- gas-phase reaction HCOOH → HCO + OH: a collision-limit estimate on PBE0-D3(BJ) with Lindemann falloff (remark: not checked against measurements) upper bound on the rate constant as log10(k/s⁻¹), 300 °C, 100 Pa N<sub>2</sub> -27.1